Computed values

1. Mg2Co12P7 (P-6): DFT (r2SCAN) average interband ε₂ between 800 and 2500 nm 35
2. C14H8Cu2N6O (C2/c): r2SCAN+rVV10 mean Bader atomic volume of copper 15.6 Å^3, mean Bader atomic volume of carbon 9.8 Å^3, mean Bader atomic volume of oxygen 13.3 Å^3, mean Bader atomic volume of nitrogen 15.2 Å^3, mean Bader atomic volume of hydrogen 6.3 Å^3
3. ScTi<sub>2</sub>Al<sub>4</sub> (I4/mmm): DFT (r2SCAN) logarithmic volume derivative of the magnetic moment 1.26, B 104 GPa
4. NaWO3 (Pm-3m): r2SCAN+U Bader partial charge averaged over Na sites 0.91 e, Bader partial charge averaged over W sites 2.88 e, Bader partial charge averaged over O sites -1.26 e